clean 4H-SiC (11-20), C atom (in C2H6Ga; bonded to 3 H and Ga; one of 2 alike) of reacted GaMe3 (split into C2H6Ga (on C) and CH3 (on Si)), adsorbed at a surface density of 0.93 × 10¹⁴ per cm² by r²SCAN+rVV10 (remark: other products may be lower) → shortest bond length C-H 1.09 Å, longest bond length C-H 1.10 Å, bond length C-Ga 1.97 Å, height above the adsorbate-free surface's top heavy atom 2.4 Å
otherwise H-saturated Ge(001)(2×1), reaction SiH2Cl2(g) → SiHCl2* + H* (dissociative adsorption; SiHCl2 goes to the Sn atom and H to the Ge atom) at the two atoms of one dimer (bare Ge and bare Sn), surface cell area 2.56 nm² by HSE06-D3(BJ)//r²SCAN+rVV10 (remark: r2SCAN+rVV10 missed its lab check on barriers; one fragment hasn't reached its own site; the product isn't quite the equation's; the saddle may be that of another motion) → reverse barrier (from an intermediate) 0.88 eV
elemental silicon (space group Fd-3m), S_i at the undissociated 60° dislocation core, Burgers vector 1/2⟨110⟩, line along ⟨110⟩, glide plane (111), core structure: glide set, with a 5/7 ring and its core atoms paired along the line, one defect per 15.4 Å of line by r2SCAN (remark: this method missed its lab check; the clean dislocation would itself be charged) → binding energy to the dislocation (positive if they attract, charge 0) 2.73 eV
GaAl7N8 (space group Cm), interstitial Pt, an ordered alloy by HSE06 → distance from the Pt atom to its nearest neighbour, N (charge -2) 2.00 Å
α-cristobalite SiO2(101) with 4.9 single silanols per nm², reaction O-H* + Al(OMe)3 → O-Al(OMe)2* + MeOH (first ligand exchange), 1.63 nm² cell by HSE06-D3(BJ)//r²SCAN+rVV10 → lowest unoccupied level of the slab (after the step, with any gaseous product gone, relative to vacuum) -1.35 eV
ordered Hf0.5Zr0.5O2 (space group Pc), hydrogen–tungsten complex (H(i)–W(Hf)), spin-polarized, total moment 2 μB at charge state -1 and 1 μB at charge state -2, not the lowest-energy structure but a metastable one at charge state -1 by DD-r²SCAN (remark: the host also self-traps holes; such values missed their lab check) → vertical emission energy if radiative (hole capture at charge -2) 3.74 eV, vertical photoionization energy (hole release from charge -1) 6.23 eV
Co(CO)3(NO)* → Co(CO)3* + NO* on H-precovered (12.8 nm⁻²) Co/Si-terminated CoSi(100), 1.17 nm² surface supercell by r²SCAN+rVV10//rev-vdW-DF2 (remark: the same calculation in rev-vdW-DF2 missed its lab check on clean surfaces' barriers; the layer rearranges into a higher form than its reference, and a lower one may exist; an adsorbed state may be short-lived; it may split as it lands; only an estimate, as no saddle converged; the slab's lower magnetic state isn't used; further bonds break past the saddle) → activation barrier from the adsorbed reactant 0.96 eV
amorphous In-Zn-O with In:Zn = 2:1, O atom (bonded to 3 In and 1 Zn; to 2 In and 1 Zn without the defect; 3.00 Å from the defect) at an O vacancy holding one H (charge -1; as H on metal; the missing O was bonded to 3 In; nearest metals In at 1.9 Å, In at 2.0 Å, In at 2.7 Å, Zn at 3.0 Å and Zn at 3.1 Å) by r2SCAN (remark: not checked against measurements; a learned potential made the glass; it may ionize in a larger cell; metals trap two of the electrons, and in HSE06 such forms are almost never as stable as charge +1; without the cell's charged background, about 0.2 eV higher per unit of positive charge; with the core hole its sign may differ) → initial-state O 1s binding-energy shift (relative to its element's mean in the defect-free film) 0.06 eV, initial-state O 1s binding-energy shift (relative to the same atom without the defect) 0.15 eV
cubic zinc monosulfide, tellurium atom occupying a sulfur lattice site by HSE06 → distance from the Te atom to its nearest neighbour, Zn (charge +1) 2.58 Å, displacement of the Te atom from the lattice site (charge +1) 0.03 Å
cadmium(II) telluride (space group F-43m), biaxial tension, ε_xx = ε_yy, σ_zz = 0, z ⊥ (110) by RPBE → mean in-plane true stress (at 0.8% biaxial strain) 0.44 GPa, mean in-plane true stress (at 2% biaxial strain) 1.06 GPa, mean in-plane true stress (at 4% biaxial strain) 2.03 GPa, mean in-plane true stress (at 6% biaxial strain) 2.87 GPa, mean in-plane true stress (at 8% biaxial strain) 3.55 GPa, mean in-plane true stress (at 10% biaxial strain) 4.05 GPa
amorphous In-Ga-Zn oxide (In:Ga:Zn = 2:1:3), In atom (with a share of the trapped electrons; neighbours O at 2.13, 2.36, 2.37 and 2.41 Å; nearest metal Zn at 3.17 Å; 2.02 Å from the defect) at an O vacancy (charge 0; the missing O was bonded to 2 In and 1 Zn; nearest metals In at 2.0 Å, Zn at 2.3 Å, In at 2.6 Å, Zn at 2.6 Å and In at 3.0 Å) by r2SCAN (remark: a learned potential made the glass; it may ionize in a larger cell) → gain of s electrons in the atom's sphere (relative to the same atom without the defect) 0.19
monoclinic hafnium(IV) oxide, zirconium–calcium complex (Zr(Hf)–Ca(Hf)), charge state -2 by r2SCAN → Bader charge of O (mean over 3 atoms 3.0 Å from the defect's centre) -1.32 e, Bader charge of Hf (one atom 3.1 Å from the defect's centre) 2.63 e, Bader charge of O (one atom 3.4 Å from the defect's centre) -1.35 e, Bader charge of O (mean over 2 atoms 3.8 Å from the defect's centre) -1.35 e, Bader charge of O (one atom 4.1 Å from the defect's centre) -1.36 e, Bader charge of O (one atom 4.2 Å from the defect's centre) -1.34 e
Ir(111) with 8.8 F/nm² on the terrace, etch step *IrF5 + *F → IrF6(g) (the Ir is an adatom, and takes F from the terrace), surface unit cell of 1.02 nm² by r²SCAN+rVV10 (remark: not checked against measurements; the open-shell product is less sure) → reaction energy (to the separated products) 3.09 eV, desorption energy of the gaseous product (from its lowest adsorbed form found) 2.43 eV
amorphous indium gallium zinc oxide with an atomic ratio of In:Ga:Zn = 1:2:1, O atom (bonded to 1 In, 1 Ga and 1 Zn; to 1 In, 1 Ga and 2 Zn without the defect; 3.19 Å from the defect) at an O vacancy (charge +2; the missing O was bonded to 2 Ga and 1 Zn; nearest metals Ga at 1.9 Å, Zn at 2.3 Å, Ga at 2.6 Å, Zn at 3.2 Å and Zn at 3.2 Å) by LAK on r²SCAN geometries (remark: such values missed their lab check; a learned potential made the glass) → quadrupole coupling C_Q of ¹⁷O 3.10 MHz
amorphous InGaZnO4 with a low mass density of 5.24 g cm⁻³, Ga atom (bonded to 5 O; to 4 O without the defect; 3.21 Å from the defect) at an O vacancy (charge +2; the missing O was bonded to 1 In and 2 Ga; nearest metals Ga at 2.0 Å, In at 2.6 Å, Zn at 2.8 Å, Ga at 2.8 Å and Ga at 3.2 Å) by LAK on r²SCAN geometries (remark: such values missed their lab check; a learned potential made the glass; includes a lasting rearrangement of the glass) → quadrupole coupling C_Q of ⁷¹Ga -13.9 MHz
gaseous WO(CH3)2F2 by ωB97X-D3(BJ) → dipole moment 2.06 D
an O vacancy near the interface of amorphous La2O3 on amorphous HfO2, 5.8 Å into the amorphous La2O3 from interface 2, at a site bonded to 4 La by HSE06 (remark: one site in one model; the glass itself may hold the carrier; a lower electronic state wasn't relaxed; includes a wider rearrangement of the stack; not converged with the cell's size; this method missed its lab check) → transition level above valence band of amorphous La2O3 (+1/0) 3.72 eV, transition level below conduction band of amorphous La2O3 (+1/0) 1.01 eV, transition level above valence band of amorphous HfO2 (+1/0) 4.43 eV, transition level below conduction band of amorphous HfO2 (+1/0) 1.13 eV
atomic H adsorbed on Si-terminated C54-TiSi2(111) precovered with 1.7 C6H6 per nm², 1.82 nm² surface supercell by r²SCAN+rVV10//rev-vdW-DF2 (remark: the same calculation in rev-vdW-DF2 missed its lab check on clean surfaces) → formation energy (against H2(g)) -0.27 eV
an O dangling bond (backed by one Si) near the interface of SiO2 on Si0.75Ge0.25(110) strained to Si, 5.7 Å into the amorphous SiO2 from interface 1, total charge 0, reaction: O-H + H′2 → O-H′ + HH′ by RPBE (remark: one path at one site in one model; the same calculation in HSE06 missed its lab check) → energy of the initial state relative to the neutral passivated site alone and H2 in the gas 0.28 eV, energy of the transition state relative to the neutral passivated site alone and H2 in the gas 2.95 eV, energy of the final state relative to the neutral passivated site alone and H2 in the gas 0.28 eV
NiAl(110)-supported W_3 cluster (bare support), most stable cluster geometry obtained, surface reaction not included by RPBE (remark: the same calculation in r2SCAN+rVV10 missed its lab check) → binding energy per atom against isolated adatoms (positive if bound) 1.54 eV, energy to detach one atom as an isolated adatom 2.82 eV, energy per atom relative to the bulk metal 2.38 eV, binding energy per atom against free atoms (positive if bound) 5.27 eV
the second intermediate in the aqueous cleavage of the Si-P bond of SiF3-PH2 (a cluster model of phosphorus-doped silicon) by OH⁻, 3 further explicit waters, etchant at 1 mol/L, associative path; at this point: with the bond broken and a new group on the center by ωB97M-V/SMD//B3LYP-D4 → intrinsic atomic orbital charge on the central Si 2.11 e, intrinsic atomic orbital charge on the leaving P -0.53 e, Si-O Wiberg bond order (new bond) 0.91
alpha-aluminum(III) oxide, rhenium atom occupying an aluminum lattice site, charge -1, spin 1/2, about C1 symmetry, nucleus: Al with 6 O at 1.81 to 1.99 Å, 3.51 Å from the atom with the most spin by HSE06 → quadrupole coupling eQVzz/h of ²⁷Al -4.12 MHz, field-gradient asymmetry η 0.56, net spin on the atom (in its Voronoi cell) 0.002 electrons, net s spin on the atom (in its PAW sphere) 0.001 electrons, net p spin on the atom (in its PAW sphere) 0.001 electrons
AlH(CH3)2* → AlH(CH3)* + CH3* on Al-terminated RuAl(100) with 1.9 PF3 nm⁻² preadsorbed, 1.07 nm² surface supercell by optB88-vdW//rev-vdW-DF2 (remark: this method puts whole depositions too far uphill; it may split as it lands) → reaction energy (each species adsorbed separately) 0.42 eV
clean (100) facet of MgO, ordered monolayer of the thiol C8H18S (R-SH → RS* + H*, R = octyl, H* on a surface anion), grafting density 3.79 molecules/nm², 1 per simulation cell by rev-vdW-DF2 (remark: this kind of calculation missed its lab check; protons moved, so the layer isn't quite the equation's product) → monolayer thickness (from the uncoated surface's top atom to the molecules', not counting H) 9.7 Å
normal Si–N bond close to the interface of nitrided SiO2 on Si(001), 0.0 Å into the amorphous SiO2 from interface 2, total charge 0, reaction: Si-N + H2 → Si-H + H-N by r²SCAN + transition-state theory with a kT/h prefactor (remark: one path at one site in one model; not checked against measurements) → log10 of the zero-point-corrected forward rate per second (at 125 °C) -8.4, log10 of the zero-point-corrected forward rate per second (at 400 °C) 0.5, log10 of the zero-point-corrected reverse rate per second (at 125 °C) 0.5, log10 of the zero-point-corrected reverse rate per second (at 400 °C) 5.8
gaseous SiMeF2, name: difluoro(methyl)silicon by binary-encounter-Bethe (BEB) theory on G0W0 levels//ωB97X-D3(BJ) (remark: not checked against measurements) → electron-impact ionization rate coefficient (Maxwellian electrons, kT = 2 eV) 1.3e-16 m³/s, electron-impact ionization rate coefficient (Maxwellian electrons, kT = 3 eV) 1e-15 m³/s, electron-impact ionization rate coefficient (Maxwellian electrons, kT = 5 eV) 7.4e-15 m³/s, electron-impact ionization rate coefficient (Maxwellian electrons, kT = 10 eV) 4.4e-14 m³/s
Ge•(Si₂Ge) dangling bond near the relaxed Si0.25Ge0.75(001)/SiO2 boundary, 0.9 Å into the Si0.25Ge0.75 from interface 1, total charge 0, reaction: Ge-H + HF → Ge-F + H2 by RPBE + transition-state theory with a kT/h prefactor (remark: one path at one site in one model; an end point may not be fully relaxed; not checked against measurements) → log10 of the zero-point-corrected forward rate per second (at 125 °C) -6.6, log10 of the zero-point-corrected forward rate per second (at 400 °C) 1.6, log10 of the zero-point-corrected reverse rate per second (at 125 °C) 2.6, log10 of the zero-point-corrected reverse rate per second (at 400 °C) 7.0
β-Si3N4(0001) with NH2 and NH coverages of 6.0 and 6.0 nm⁻², band of the scissor of NH2 bonded to Hf (one mode per cell) at the reacting site before the step N-Hf(NH2)(NEtMe)2* + NH3 → N-Hf(NH2)2(NEtMe)* + HNEtMe (earlier: Hf(NEtMe)4 binds at N-H and loses NEtMe as HNEtMe, then NH3 replaces the grafted group's NEtMe with NH2, releasing HNEtMe), 1.5 nm² supercell by rev-vdW-DF2 (remark: not checked against measurements) → infrared intensity (per cell, field normal to the surface) 3.4 km/mol
Mg/Nb co-doped tetragonal ZrO2 (P42/nmc) with 6.25% Mg and 12.5% Nb on the cation sites, fully relaxed Zr26Nb4Mg2O64 supercell, one special quasi-random structure by LDA (remark: not checked against measurements) → shortest edge of the pseudocubic cell 5.008 Å, middle edge of the pseudocubic cell 5.013 Å, longest edge of the pseudocubic cell 5.114 Å
N2H4 adsorbate on a clean In0.5Ga0.5As(110) substrate, molecularly adsorbed at 0.69 per nm² by r²SCAN+rVV10 (remark: the alloy is an ordered stand-in) → net Bader charge on the adsorbate 0.08 e, vacuum level shift on adsorption -0.20 eV
amorphous In-Zn-O with In:Zn = 1:2, O atom (neighbours Zn at 1.99 Å (which has 4 O), In at 2.09 Å (6 O), In at 2.11 Å (5 O), In at 2.43 Å (6 O)), quenched structure 7, no defects by HSE06 ΔSCF on r²SCAN geometries (remark: not checked against measurements; a learned potential made the glass) → core-level O 1s binding-energy shift (relative to its element's mean in the defect-free film) -0.17 eV
amorphous Ga-Zn-O with Ga:Zn = 1:5, Zn atom (bonded to 4 O; 2.42 Å from the defect) at interstitial H (charge -1; as a hydroxyl; nearest metals Zn at 2.4 Å, Ga at 2.4 Å, Zn at 2.5 Å, Zn at 2.7 Å and Zn at 2.7 Å) by HSE06 on r²SCAN geometries (remark: such values missed their lab check; a learned potential made the glass; metals trap two of the electrons, and in HSE06 such forms are almost never as stable as charge +1; includes a lasting rearrangement of the glass) → quadrupole coupling C_Q of ⁶⁷Zn 11.8 MHz